At the v2-sregTM level, a (110) slab of HfPdNi in I4mm, no. 107 (9.3 Å thick film) shows a density of states within about 0.2 eV of the Fermi level of 0.662 states/eV per atom.
According to PBEsol+SOC, SmOBr in P4/nmm has a net magnetic moment of 1.65 μB per atom.
According to SevenNet-0 (machine-learned potential), Bi$_{2}$ScAlO$_{6}$ in R3, no. 146 has a formation energy of -2.26 eV per atom.
At the PBEsol level, a (001) slab of Au$_{5}$Ag$_{6}$Ga in Immm, no. 71 (17.9 Å thick film) shows a work function of 4.70 eV.
According to BLYP, a neutral vacant Bi site (site 2 of 3) in Cs$_{4}$TlBi$_{3}$ in Pmm2, no. 25 (relative to the pure elements, supercell of 32 atoms) (remark: doubtful: it includes the strain energy of another functional's geometry) has a formation energy of 1.48 eV.
According to SevenNet-0 (machine-learned potential), an In substitutional on vanadium in CsCl-type VRu (site fraction 1/16) has a substitution energy of 0.66 eV.
At the PBEsol level, a (010) slab of Ca$_{2}$CuGe$_{2}$ in C2/m, no. 12 (4.3 Å thick film) shows a density of states within about 0.2 eV of the Fermi level of 0.724 states/eV per atom.
According to r2SCAN, a (110) slab of MoNiCu$_{2}$ in P4mm, no. 99 (5.5 Å thick film) has a theoretical band gap of 0.00 eV.
According to r2SCAN, A15 Nb$_{3}$Au has a density of states within about 0.4 eV of the Fermi level of 1.143 states/eV per atom.
According to PET-OMat-S (machine-learned potential), RbScTe$_{2}$ in R$\bar{3}$m, no. 166 has an elastic constant C44 of 18.51 GPa, a Poisson's ratio (Hill average) of 0.248, a longitudinal speed of sound in a polycrystal of 3.375 km/s, a transverse speed of sound in a polycrystal of 1.953 km/s and an elastic Debye temperature of 197.7 K.
At the r2SCAN level, the (110) surface of CuPtSb in F-43m (8.6 Å film) shows a theoretical band gap of 0.00 eV.
At the r2SCAN level, the (010) surface of Fe5PtPdNi3 in Amm2 (7.2 Å film) shows a net magnetic moment of 1.79 μB per atom.
At the HSE06 level, ordered ScSi$_{1.5}$Ge$_{1.5}$ in C2/m, no. 12 shows a theoretical band gap of 0.00 eV.
At the LDA level, a Sn substitutional on In in HgIn$_{2}$PbCl$_{4}$ in C2/m, no. 12 (site fraction 1/6) (remark: doubtful: it includes the strain energy of another functional's geometry) shows a substitution energy of 0.73 eV.
At the PBEsol level, TiRu$_{3}$P$_{2}$ in Pmc2$_{1}$, no. 26 shows an elastic Debye temperature of 472.8 K.
At the PBEsol level, ZrTi$_{2}$Pt$_{4}$Si$_{4}$ in Imm2, no. 44 shows a volume of 15.4 Å³ per atom.
According to r2SCAN, a neutral vacant Mo site in Mo$_{2}$Ru$_{4}$CuAl in R$\bar{3}$m, no. 166 (calculated in a cell of 32 atoms) has a density of states within about 0.4 eV of the Fermi level of 0.545 states/eV per atom.
According to MS-PBEl, a Ga substitutional on Si in Mo$_{4}$C$_{3}$Si in Pmm2, no. 25 (site fraction 1/4) (remark: doubtful: it includes the strain energy of another functional's geometry) has a substitution energy of 1.24 eV.
According to r2SCAN, TaW$_{7}$As$_{8}$ in Cm, no. 8 has a density of 12.95 g/cm³, a mean distance to the nearest neighbour of 2.552 Å, a lattice constant a of 12.30 Å, a lattice constant b of 6.849 Å, a lattice constant c of 8.792 Å and a β of the conventional cell of 134.3 °.
At the r2SCAN level, neutral Ru on the W site (site 3 of 3) in Ta$_{6}$W$_{5}$Ru in Immm, no. 71 (relative to the pure elements, supercell of 24 atoms) shows a formation energy of -0.98 eV.
At the PBEsol level, La$_{2}$Cu$_{4}$GeSbP$_{2}$ in I2$_{1}$2$_{1}$2$_{1}$, no. 24 shows a formation energy of -0.69 eV per atom.
At the PBEsol level, a (11$\bar{2}$0) slab of UPt$_{2}$Sn in P6$_{3}$/mmc, no. 194 (10.3 Å thick film) shows a work function of 3.93 eV.
According to TM, a Zn substitutional on Cd in Cs$_{3}$CdBr$_{5}$ in I4/mcm, no. 140 (site fraction 1/4) (remark: doubtful: it includes the strain energy of another functional's geometry) has a substitution energy of -0.24 eV.
According to PBEsol, the neutral C self-interstitial in TaTi$_{3}$C$_{4}$ in Cmmm, no. 65 (calculated in a cell of 32 atoms) has a density of states within about 0.4 eV of the Fermi level of 0.252 states/eV per atom.